Simulation summary

## three-pulse Ni(iPr-dad)2 then NH3 then H2 thermal ALD route to Ni on Ni(111), doses: 10 Pa for 2 s then 100 Pa for 10 s then 100 Pa for 10 s, with 5 s purges, iPr-dad: 1,4-diisopropyl-1,4-diazabutadiene
a mean-field microkinetic model on r²SCAN+rVV10//rev-vdW-DF2 (worse than guessing on published processes) results
remark: this model missed its lab check; the model has no sink for the precursor's carbon, so any that stays limits growth; self-limited growth
net Ni growth per cycle (300 °C): 1.3 atoms/nm²
net Ni growth per cycle (400 °C): 1.2 atoms/nm²

## TiN(001)/amorphous Ta2O5/TiN(001) with an excess of 5.2 O atoms nm⁻², O atom (bonded to 1 Ti at 1.84 Å and 1 Ta at 1.92 Å with an angle of 153°; 3.5 Å from the defect's centre; 2.0 Å into the amorphous Ta2O5 from the electrode's outer plane) at interstitial H (2.4 Å into the amorphous Ta2O5 from the electrode's outer plane) in a stack
LAK ΔSCF on r²SCAN geometries results
remark: atoms' shifts narrowly missed their lab check; one small model of the interface
core-level O 1s binding-energy shift (relative to the same atom without the defect): 0.37 eV

## amorphous multicomponent oxide with In, Ga and Zn cations in a mole ratio of 10:1:1, In atom (with a share of the trapped electrons; neighbours O at 2.13, 2.14, 2.15 and 2.33 Å; nearest metal In at 2.74 Å; 4.39 Å from the defect) at interstitial H (charge -1; as a hydroxyl; nearest metals Ga at 2.4 Å, In at 2.6 Å, In at 2.7 Å, In at 2.7 Å and In at 3.2 Å)
r²SCAN results
remark: a learned potential made the glass; metals trap two of the electrons, and in HSE06 such forms are almost never as stable as charge +1; includes a lasting rearrangement of the glass
gain of s electrons in the atom's sphere (relative to the same atom without the defect): 0.11

## amorphous multicomponent oxide with In, Ga and Zn cations in a mole ratio of 2:1:2, H atom (neighbours Ga at 1.55 Å (which has 3 O), Ga at 1.92 Å (4 O); nearest O at 2.23 and 2.52 Å) at interstitial H (charge -1; as H on metal; nearest metals Ga at 1.6 Å, Ga at 1.9 Å, Zn at 3.1 Å, In at 3.1 Å and Ga at 3.4 Å)
r²SCAN results
remark: such values missed their lab check, which had only other elements; a learned potential made the glass; usually not the lowest form at this charge; includes a lasting rearrangement of the glass
quadrupole coupling C_Q of ²H: 0.083 MHz
field-gradient asymmetry η: 0.25

## zinc-blende GaP (F-43m), Cd on Ga's site
HSE06 results
remark: not checked against measurements
highest stable charge: 0.00 e
lowest stable charge: -1 e

## GB diffusion of P in fcc Ir, Σ9 (221)[1-10] symmetric tilt boundary
r²SCAN results
remark: this method missed its lab check
activation energy including any defect formation (along [1-10]): 0.83 eV
activation energy including any defect formation (along [11-4]): 3.04 eV
activation energy in the easiest direction minus the bulk's: -1.30 eV
activation energy in the easiest direction minus the bulk's, plus the segregation energy: -3.41 eV

## bare AlN(10-10) surface, surface Al atom (bonded to 3 N, and to O of the adsorbate; level with the adsorbate-free surface's top heavy atom; Al-N 1.87 to 1.90 Å, Al-adsorbate O 1.88 Å; one of 3 alike) beside intact adsorbed Mo(CO)6, coverage 1.08 per nm²
HSE06 ΔSCF on r²SCAN+rVV10 geometries results
remark: its lab check passed, but had no case like this; its calibration, in a metal, may not carry over; a bond of the surface opens
core-level Al 2p3/2 binding energy (from the vacuum level of the adsorbate-free surface, calibrated to one measured line): 78.78 eV

## YAG (YAG), Pb(Y)
DD-RSH-CAM results
remark: a further charge may be stable; this method missed its lab check
highest stable charge: 1 e
lowest stable charge: -1 e